{"compound": "Ta0.45Si0.35La0.2O1.062N0.708 glass", "method": "HSE06", "remark": "a learned potential made the glass", "computed band gap Eg including band-tail states [eV]": 3.52}
{"compound": "32.8Al2O3-29.1Y2O3-23.5SiO2-14.6TiO2 glass (mol%)", "method": "HSE06", "remark": "a learned potential made the glass", "computed band gap Eg including band-tail states [eV]": 4.63}
{"compound": "78.8MgO-21.2Al2O3 glass (mol%)", "method": "HSE06", "remark": "a learned potential made the glass", "computed band gap Eg including band-tail states [eV]": 4.46}
{"compound": "Si0.45Ta0.45La0.1O1.227N0.632 glass", "method": "HSE06", "remark": "a learned potential made the glass", "computed band gap Eg including band-tail states [eV]": 3.49}